Calculated properties

* V2Fe3Ge (P6_3/mmc): r2SCAN resistivity times mean free path along worst axis 18.4 ×10⁻¹⁶ Ω m²
* NiRh5Ga6 (C2/m): r2SCAN resistivity times mean free path along worst axis 21.7 ×10⁻¹⁶ Ω m²
* La4Pd3Si (Pmm2): r2SCAN resistivity times mean free path along worst axis 69.6 ×10⁻¹⁶ Ω m²
* Au2Zn3Al (Cmcm): r2SCAN resistivity times mean free path along worst axis 30.6 ×10⁻¹⁶ Ω m²